Simulation summary

reactant complex of the gas-phase reaction Al(CH3CH(CH3)O)(CH3)2 + SiH(OSiH3)3 → AlH(CH3CH(CH3)O)(CH3) + Si(CH3)(OSiH3)3, singlet; second reactant: a molecular model of a hydride; surface modeled: silica by ωB97X-D3(BJ) => S − ΣS(free reactants) at 298 K, 1 bar -229.8 J/(mol K), aluminum–oxygen interatomic distance for the additional bond joining the reactants 1.89 Å, Al-O MBO (additional reactant–reactant bond) 0.56, oxygen–silicon interatomic distance for the additional bond joining the reactants 1.91 Å, O-Si MBO (additional reactant–reactant bond) 0.58, q_Hirshfeld (first reactant fragment) 0.05 e
amorphous mixed oxide of indium, gallium and zinc in the atomic proportions 5:1:3, O atom (neighbours In at 2.03 Å (which has 5 O), In at 2.17 Å (5 O), In at 2.36 Å (7 O), In at 2.38 Å (5 O); 1.8 Å from the defect) at an O vacancy holding one H (charge -1; as H on metal; the missing O was bonded to 3 In and 1 Zn; nearest metals In at 1.7 Å, Zn at 2.1 Å, In at 2.5 Å, In at 2.6 Å and In at 3.4 Å) by r²SCAN (remark: such values missed their lab check; a learned potential made the glass; it may ionize in a larger cell; metals trap two of the electrons, and in HSE06 such forms are almost never as stable as charge +1) => ¹⁷O C_Q 2.26 MHz, electric field gradient asymmetry parameter 0.63
solution-phase Si(SiH3)(CH3)(OH)-H (in H2O), pre-attack state, target bond denoted by the dash by ωB97M-V/SMD//B3LYP-D4 => WBI of the Si–H bond to the leaving group 0.89, partial charge on the central Si from IAO population analysis 1.09 e, intrinsic atomic orbital (IAO) charge of the departing hydrogen -0.19 e, highest occupied orbital eigenvalue εH -9.575 eV, E(LUMO) (may correspond to a diffuse state) 0.987 eV
interstitial vanadium inside the layer in free-standing monolayer 2H-WSe2 by r2SCAN+rVV10 (remark: the same atoms are lower as another defect; such values missed their lab check) => donor level (1+/0) above Ev 0.90 eV, donor level (1+/0) below Ec 0.81 eV, ε(+1/0) − E_vac -4.45 eV, acceptor level (0/1-) above Ev 1.82 eV, acceptor level (0/1-) below Ec -0.12 eV, ε(0/-1) − E_vac -3.52 eV
bare bixbyite In2O3(111), reaction In(OiPr)2* + iPrOH(g) → In(OiPr)3* + H* (on O) at a top In atom (originally bonded to 5 O), 1.78 nm² cell by RPBE//r2SCAN+rVV10 (remark: not checked against measurements; a state may be metastable) => reaction energy of ligand uptake 0.36 eV
unsupported c-HfO2(111) film (P-43m, 5 cation layers), with 2 adsorbed H2O per face in a 44 Å² surface unit cell by r2SCAN on r2SCAN+rVV10 geometries (remark: not checked against measurements; the film left that phase as it relaxed, and what it became depends on the search) => surface excess energy per unit area relative to the parent crystal and gaseous H2O at 0 K, averaged over both sides 0.089 J/m², energy with respect to the bulk monoclinic (P21/c) phase and isolated H2O at 0 K 201.0 meV per cation
Cl/Si(001)-(2×1), Cl-covered everywhere but the reaction site, reaction Si4H10(g) → Si2H5* + Si2H5* (dissociative adsorption) at the two atoms of one dimer (bare Si and bare Si), 2.36 nm² slab cell by HSE06-D3(BJ)//r2SCAN+rVV10 (remark: not checked against measurements) => adsorption energy of the reactant before it reacts (negative values mean binding) -1.17 eV, reaction energy with the separated reactants as the zero of energy, to the product -2.98 eV
intermediate in the aqueous oxidation of the Si-Si bond of Si(SiH3)(PH2)(OH)-SiH3 (a cluster model of silicon with phosphorus) by HO2⁻, 3 further explicit waters, etchant at 1 mol/L, multistep oxidation; at this point: adduct by ωB97M-V/SMD//B3LYP-D4 => Wiberg bond index of the Si–Si bond to the leaving group 0.91, partial charge on the central Si from IAO population analysis 0.86 e, intrinsic atomic orbital (IAO) charge of the departing silicon 0.31 e
surface step IrCl(CO)3* + AlCl3* → Ir(CO)3* + AlCl4* on the Al/Ir-terminated (110) face of IrAl by harmonic transition-state theory on r2SCAN+rVV10//rev-vdW-DF2 (remark: the same calculation in rev-vdW-DF2 missed its lab check on barriers; only an estimate, as no saddle converged; further bonds break past the saddle) => log10(kf/s⁻¹) at 200 °C, per site at unit coverages 10.2, log10(kf/s⁻¹) at 300 °C, per site at unit coverages 10.7, log10(kf/s⁻¹) at 400 °C, per site at unit coverages 11.0, log10 of the backward rate constant in site⁻¹ s⁻¹ at 300 °C and unit coverages 9.8
gas-phase dissociative ionization e⁻ + HfMe2 → HfMe + CH3⁺ + 2 e⁻ by ωB97M-V//ωB97X-D3(BJ) (remark: not checked against measurements; the spin-orbit correction may lower a closed shell slightly too much) => thermochemical threshold Eth(0 K) 12.76 eV
NaTl-type LiGa, r2SCAN-relaxed structure by HSE => areal ballistic conductance for transport normal to the (001) plane 0.0890 ×10¹⁵ S/m², areal ballistic conductance for transport normal to the (110) plane 0.0883 ×10¹⁵ S/m², areal ballistic conductance for transport normal to the (111) plane 0.0867 ×10¹⁵ S/m²
surface reaction Al(Me-amd)I(ads) → Al(Me-amd)(ads) + I(ads) on Al3Sc(111) with mixed Al/Sc termination, Me-amd: N,N'-dimethylacetamidinate by harmonic transition-state theory on RPBE//rev-vdW-DF2 => log10 of the rate constant of the forward reaction in s⁻¹ at 200 °C 10.1, log10 of the rate constant of the forward reaction in s⁻¹ at 300 °C 10.4, log10 of the rate constant of the forward reaction in s⁻¹ at 400 °C 10.6, log10 of the backward rate constant in site⁻¹ s⁻¹ at 300 °C and unit coverages 13.1
amorphous In-Zn oxide (In:Zn = 5:1), O atom (bonded to 3 In and 1 Zn; 2.81 Å from the defect) (the lower in coupling of 2 such) at an O vacancy holding one H (charge +1; as H on metal; the missing O was bonded to 4 In; nearest metals In at 2.2 Å, In at 2.3 Å, In at 2.5 Å, In at 2.7 Å and Zn at 2.9 Å) by r²SCAN (remark: such values missed their lab check; a learned potential made the glass; the sign means little, as η is near 1) => ¹⁷O C_Q -2.34 MHz, electric field gradient asymmetry parameter 0.98
elementary step CH2ICH* + * → CH2CH* + I* on Mo(110) by harmonic transition-state theory on rev-vdW-DF2 (remark: this method missed its lab check on barriers; no saddle, as the path falls straight to the products; a reactant or product has no intact minimum) => log10 of the backward rate constant in site⁻¹ s⁻¹ at 300 °C and unit coverages -13.3
the reaction WO2Cl2* + Si* → WO2Cl* + SiCl* on Si-terminated tetragonal WSi2(112) by harmonic transition-state theory on r2SCAN+rVV10//rev-vdW-DF2 (remark: the same calculation in rev-vdW-DF2 missed its lab check on barriers; the surface itself rearranges) => log10(kf/s⁻¹) at 200 °C, per site at unit coverages 4.6, log10(kf/s⁻¹) at 300 °C, per site at unit coverages 6.1, log10(kf/s⁻¹) at 400 °C, per site at unit coverages 7.1, log10 of the backward rate constant in site⁻¹ s⁻¹ at 300 °C and unit coverages 2.0
gas-phase dissociation CF3CH2CF3⁻ (rearranged) → CF3CH2 + CF3⁻, parent molecule: 1,1,1,3,3,3-hexafluoropropane by ωB97M-V//ωB97X-D3(BJ) (remark: not checked against measurements; the ion is at best metastable) => reaction energy for dissociation at 0 K 1.85 eV
gas-phase reaction IrCl(CO)3 + N2H4 → Ir(NH2NH)(CO)3 + HCl by collision-limit rate theory on ωB97M-V//ωB97X-D3(BJ) (remark: this method missed its lab check on rates; no saddle was found, and the real rate may be far lower) => log10 of an upper bound on the fraction of collisions that lead to reaction at 100 °C in the high-pressure limit -12.6, log10 of an upper bound on the fraction of collisions that lead to reaction at 200 °C in the high-pressure limit -10.0, log10 of an upper bound on the fraction of collisions that lead to reaction at 300 °C in the high-pressure limit -8.4, log10 of an upper bound on the fraction of collisions that lead to reaction at 400 °C in the high-pressure limit -7.2
amorphous mixed oxide of indium, gallium and zinc in the atomic proportions 1:1:2, O atom (bonded to 1 Ga and 2 Zn; 3.68 Å from the defect) at an O vacancy holding one H (charge -1; as H on metal; the missing O was bonded to 2 Ga and 1 Zn; nearest metals In at 1.8 Å, Zn at 2.1 Å, Ga at 2.7 Å, In at 3.0 Å and Ga at 3.1 Å) by r²SCAN (remark: not checked against measurements; a learned potential made the glass; it may ionize in a larger cell; metals trap two of the electrons, and in HSE06 such forms are almost never as stable as charge +1; without the cell's charged background, about 0.2 eV higher per unit of positive charge; with the core hole its sign may differ) => O 1s XPS binding energy shift (initial-state approximation) referenced to the mean of all O sites in the defect-free film -0.16 eV, O 1s binding energy shift in the initial-state approximation, relative to the same atom without the defect 0.42 eV
gaseous HfCpCl⁻, anion of: chloro(cyclopentadienyl)hafnium by ωB97M-V//ωB97X-D3(BJ) => lowest-energy spin multiplicity 2
beta-silicon nitride (space group P63/m, hexagonal), V_{N}–B_{Si} complex, charge +1, spin 1/2, on the N site with 3 Si at a mean 1.73 Å, about Cs symmetry, nucleus: N with 3 Si at 1.73 to 1.75 Å, 3.36 Å from the atom with the most spin, mean of 2 alike by HSE (remark: this charge is never the stable one) => PAW-sphere p spin population of the atom 0.010 electrons
first transition state in the aqueous cleavage of the Ge-Ge bond of GeH(OH)2-GeH3 (a cluster model of germanium) by OH⁻, 3 further explicit waters, etchant at 1 mol/L, associative path; at this point: Ge-O forms by ωB97M-V/SMD//B3LYP-D4 => Wiberg bond index of the Ge–Ge bond to the leaving group 0.94, partial charge on the central Ge from IAO population analysis 1.04 e, intrinsic atomic orbital (IAO) charge of the departing germanium 0.25 e, forming-bond Ge–O Wiberg index 0.05
4H-silicon carbide, B_{C} defect, 4H polytype, charge 0, spin 1/2, on the quasi-cubic site of C, about C1 symmetry, nucleus: C with 4 Si at 1.87 to 1.90 Å, 3.15 Å from the atom with the most spin by DD-PBE0 on HSE06 geometries => ¹³C isotropic hyperfine parameter a_iso 1.98 MHz, b(¹³C) (where A∥ = a + 2b) 2.82 MHz, integrated spin magnetization in the atom's Voronoi volume 0.023 electrons
the gas-phase reaction Sn(CH2tBu)Cl3 → SnCl3 + CH2tBu by a collision-limit estimate on ωB97M(2)//PBE0-D3(BJ) (remark: not checked against measurements) => log10 of the upper limit to the high-pressure-limit rate constant (s⁻¹) at 200 °C -12.0, log10 of the upper limit to the high-pressure-limit rate constant (s⁻¹) at 300 °C -6.4, log10 of the upper limit to the high-pressure-limit rate constant (s⁻¹) at 400 °C -2.4
pristine Cu(100), Si atom (in SiH2; bonded to 2 H, and to 4 Cu of the surface) of reacted SiH4 (split into SiH2 (on Cu) and 2 × H (on Cu)), 0.99 nm⁻² coverage by PBEsol ΔSCF on r2SCAN+rVV10 geometries (remark: its lab check passed, but had no case like this; other products may be lower) => binding energy of the Si 2p3/2 photoemission line (zero at the Fermi level, calibrated using one measured line) 100.11 eV